{"formula": "tetragonal Co4IrPtPd2Si4", "sg": "I-42m, no. 121", "xc": "hybrid DFT (HSE06)", "theoretical band gap [eV]": 0.00}
{"formula": "trigonal V2Mo3Cr4", "sg": "P-3m1, no. 164", "case": "(10-10) facet, 3.6 Å film", "xc": "DFT (PBEsol)", "theoretical band gap [eV]": 0.00}
{"formula": "tetragonal Ba2Y2Bi2S", "sg": "I4/mmm, no. 139", "xc": "rev-vdW-DF2", "theoretical band gap [eV]": 0.00}
{"formula": "orthorhombic VIr2Al8", "sg": "Immm, no. 71", "case": "(001) facet, 5.5 Å film", "xc": "PBEsol+DMFT", "theoretical band gap [eV]": 0.00}